Simulation summary

optB88-vdW//rev-vdW-DF2 predicts that NO adsorbed on the Ir(111) surface precovered with 2.9 × 10^14 PF3/cm² (1.03 nm² cell) (remark: the same calculation in rev-vdW-DF2 missed its lab check on clean surfaces) has an E_ads (negative if bound) of -2.15 eV and an E_ads − E_ads(clean surface), positive if weaker of 0.00 eV. ωB97M-V//r2SCAN+rVV10 predicts that HNMe2 adsorbed on GaN(10-10), with one NH2 on each top Ga and one H on each top N (coverage 1.01 per nm², intact) (remark: not checked against measurements) has an adsorption energy E_ads (negative = exothermic) of -0.56 eV. RPBE//rev-vdW-DF2 predicts that H2O on Rh(111) in the presence of preadsorbed EtCp (1.9 ligands/nm²) (1.57 nm² cell) (remark: the same calculation in rev-vdW-DF2 missed its lab check on clean surfaces) has an E_ads (negative if bound) of -0.10 eV. ωB97M-V//r2SCAN+rVV10 predicts that trisilylamine adsorbed on bare hexagonal La2O3(0001) (coverage 0.83 per nm², intact) (remark: not checked against measurements) has an adsorption energy E_ads (negative = exothermic) of -1.36 eV. r2SCAN+rVV10//rev-vdW-DF2 predicts that NO adsorbed on the Ru(0001) surface precovered with 2.0 × 10^14 CH2CHCHCH2/cm² (1.02 nm² cell) (remark: the same calculation in rev-vdW-DF2 missed its lab check on clean surfaces) has an E_ads (negative if bound) of -3.02 eV and an E_ads − E_ads(clean surface), positive if weaker of -0.12 eV. r2SCAN+rVV10//rev-vdW-DF2 gives Al(C2H5)3 adsorbed on Al-terminated γ-TiAl(110) precovered with 2.9 CH3CH(CH3)O per nm² (1.37 nm² cell) (remark: the same calculation in rev-vdW-DF2 missed its lab check on clean surfaces; it may split as it lands; the slab's lower magnetic state isn't used) an E_ads (negative if bound) of -1.15 eV. optB88-vdW//rev-vdW-DF2 predicts that Zr(CH3)2Cp2 adsorbed on Si-terminated ZrSi2(021) (axes c < a < b) (remark: the same calculation in rev-vdW-DF2 missed its lab check) has an E_ads (negative if bound) of -1.27 eV and a ΔEf (vs. Zr(s), CH4(g), H2(g)) of 9.43 eV. RPBE//rev-vdW-DF2 gives Mo((CH3)3CN)2(N(CH3)2)2 adsorbed on Mo(321) precovered with 7.8 H per nm² (1.67 nm² cell) (remark: the same calculation in rev-vdW-DF2 missed its lab check on clean surfaces) an E_ads (negative if bound) of 0.20 eV. optB88-vdW//rev-vdW-DF2 predicts that atomic I adsorbed on Si-terminated MnP-type RhSi(011) (axes b < a < c) precovered with 8.2 I per nm² (1.58 nm² cell) (remark: the same calculation in rev-vdW-DF2 missed its lab check on clean surfaces; the layer rearranges into a higher form than its reference, and a lower one may exist) has an E_ads (negative if bound) of -1.18 eV and an E_ads − E_ads(clean surface), positive if weaker of 1.36 eV. rev-vdW-DF2 gives AlF adsorbate on D0₂₃-type ZrAl3(110), Al termination (remark: this method missed its lab check) an E_ads (negative if bound) of -1.65 eV and a ΔEf (vs. Al(s), HF(g), H2(g)) of -1.59 eV. RPBE-D3//r2SCAN+rVV10 predicts that Pt(MeCp)Me3 adsorbed on aminated monoclinic HfO2(001), with 3.8 bridging NH2 and 3.8 bridging OH per nm² (coverage 0.95 per nm², intact) (remark: not checked against measurements; the surface is metastable, as it has a lower form) has an adsorption energy E_ads (negative = exothermic) of -0.79 eV. rev-vdW-DF2//r2SCAN+rVV10 predicts that MeSH adsorbed on bare monoclinic ZrO2(-111) (coverage 0.75 per nm², intact) (remark: not checked against measurements; at best metastable, as a reacted form is lower in r2SCAN+rVV10) has an adsorption energy E_ads (negative = exothermic) of -0.93 eV.